Calculated properties

According to B1WC, FrRbNaSb in P-3m1 has a volume of 43.2 Å^3/atom.